SnZrTi2O8 in P422 was studied in CHGNet 0.3.0 (machine-learned potential), where its second-order elastic constant C<sub>11</sub> equals 214.5 GPa, its second-order elastic constant C<sub>12</sub> equals 196.9 GPa, its second-order elastic constant C<sub>13</sub> equals 116.7 GPa, its second-order elastic constant C<sub>33</sub> equals 367.7 GPa and its second-order elastic constant C<sub>44</sub> equals -23.15 GPa.
Within PET-MAD-S 1.6 (machine-learned potential), TaW2Ag in Fm-3m (remark: doubtful: the cell is unstable against strain in DFT) is found to have a second-order elastic constant C<sub>11</sub> of 184.8 GPa, a second-order elastic constant C<sub>12</sub> of 225.9 GPa and a second-order elastic constant C<sub>44</sub> of 109.0 GPa.
Within PET-OMat-S (machine-learned potential), CoAg<sub>6</sub> in #166 is found to have a second-order elastic constant C<sub>11</sub> of 142.6 GPa, a second-order elastic constant C<sub>12</sub> of 78.08 GPa, a second-order elastic constant C<sub>13</sub> of 56.24 GPa, a second-order elastic constant C<sub>33</sub> of 163.4 GPa and a second-order elastic constant C<sub>44</sub> of 11.87 GPa.
CoCuO4 in I41md was studied in GGA-PBEsol (remark: doubtful: the cell is unstable against strain in DFT), where its second-order elastic constant C<sub>11</sub> equals 378.5 GPa, its second-order elastic constant C<sub>12</sub> equals 41.92 GPa, its second-order elastic constant C<sub>13</sub> equals 162.7 GPa, its second-order elastic constant C<sub>33</sub> equals 404.8 GPa and its second-order elastic constant C<sub>44</sub> equals 88.19 GPa.